Simulation summary

formula & symmetry & case & functional & remark & CBM effective mass [m₀] & lab value \\
\hline
triclinic B3 Cs1 S5 & P1 & - & r2SCAN-L & - & 1.23 & - \\
LiNbIrTl & F-43m & - & PBEsol & - & 0.36 & - \\
Ca2ScNbO6 & P4/mmm & - & MS2 & doubtful & 0.42 & - \\
hexagonal O3 Sb2 & P6$_{3}$mc & at 8 GPa & HSE06 & - & 0.36 & - \\
orthorhombic N1 O1 Sb1 & I2$_{1}$2$_{1}$2$_{1}$ & -3% uniaxial strain along [001] & MS2 & - & 0.47 & - \\
SrPdSb2O6 & R3 & - & vdW-DF2 & - & 1.27 & - \\
rhombohedral Al1 Ga1 In2 P4 & R3m & - & PBEsol & - & 0.11 & - \\
tetragonal O5 Sr2 Y2 & P4/mmm & - & PBEsol & - & 0.37 & - \\
rhombohedral O1 Tl2 & R-3m & +1.5% uniaxial strain along [11-20], other dimensions held & rev-vdW-DF2 & doubtful & 0.16 & - \\
Ag2ZnSiSe2Te2 & C2 & -2% uniaxial strain along [100] & r2SCAN & - & 0.11 & - \\
beta-cristobalite SiO$_{2}$ & I-42d & - & SCAN+rVV10 & - & 0.54 & SiO2 (amorphous): electron mass 0.5 m_e (film, tunnelling effective mass, thermally grown thin oxide, Fowler-Nordheim tunnelling) \\
monoclinic Ge1 Pt1 S3 Se1 & Pm & - & vdW-DF-cx & - & 0.72 & - \\
Pb6STe5 & C2/m & +1% biaxial strain in the (010) plane & r2SCAN & - & 0.16 & - \\
monoclinic Ge1 Li2 S4 Sn1 & Cm & -1.5% biaxial strain in the (100) plane & PBEsol & doubtful & 0.41 & - \\
rock-salt ZnO & Fm-3m & - & r2SCAN & - & 0.22 & ZnO (P63mc): electron mass 0.28 m_e (density-of-states) \\
monoclinic Ga1 In1 O3 & C2/c & - & r2SCAN & - & 0.23 & - \\
tetragonal F1 Li1 Pb1 Se1 & P4/nmm & - & PBEsol & - & 0.30 & - \\
3C-SiC & F-43m & +2% biaxial strain in the (111) plane, other dimensions held & PBEsol & - & 0.29 & unstrained SiC (zincblende, F-43m): electron mass 0.31 m_e \\
Ba2Al2O5 & P4/mmm & at 10 GPa & vdW-DF2 & doubtful & 0.70 & - \\
rhombohedral Cd3 S2 Te2 Zn1 & R3m & - & r2SCAN & - & 0.12 & - \\
Cd2GeSiN4 & I-42m & -1.5% biaxial strain in the (001) plane & r2SCAN & - & 0.18 & - \\
monoclinic Al2 Cl2 S1 Se1 & Pm & +2.4% uniaxial strain along [010], other dimensions held & r2SCAN+D3(BJ) & - & 0.40 & - \\
trigonal Fe2 Mg1 O9 Sr3 & P-3m1 & -4.5% biaxial strain in the (0001) plane & SOGGA11 & doubtful & 2.00 & - \\
orthorhombic As1 Cu2 K4 Sb1 & Amm2 & -3% uniaxial strain along [100], other dimensions held & HSE06 & - & 0.35 & - \\